1. w-aluminum nitride, complex of aluminum-site lithium and aluminum-site germanium, charge 0, spin 1/2, about Cs symmetry, nucleus: Al with 4 N at 1.87 to 1.91 Å, 1.89 Å from the atom with the most spin, mean of 2 alike: PBEsol on HSE06 geometries ²⁷Al quadrupolar coupling constant 5.20 MHz, spin density integrated over the atom's Voronoi cell -0.001 electrons
2. α-aluminum oxide, aluminum-site ruthenium, charge +2, spin 3/2, about C3 symmetry, nucleus: Al with 6 O at 1.80 to 2.08 Å, 2.74 Å from the atom with the most spin: PBEsol on HSE06 geometries ²⁷Al quadrupolar coupling constant 8.38 MHz, spin density integrated over the atom's Voronoi cell 0.005 electrons